Compound; Symmetry; System; Method; Remark; Seebeck coefficient at 900 K (doping 1e+18 per cm³) [μV/K]; Seebeck coefficient at 900 K (doping 1e+19 per cm³) [μV/K]; Seebeck coefficient at 900 K (doping 1e+20 per cm³) [μV/K]
ordered Cd0.8Zn0.2O; I4; conduction electrons; r2SCAN with spin–orbit coupling; The undoped crystal's own electrons and holes change the coefficient by 10 μV/K or more up to 10¹⁸ per cm³ at 300 K, up to 10¹⁹ at 600 K and up to 10¹⁹ at 900 K, and the second set's often at heavier doping and lower temperature too. Those values hang on the gap, and on giving electrons and holes the same relaxation time. r2SCAN usually makes a gap too narrow. HSE06 gives these bands a gap of 1.05 eV; -66; -81; -72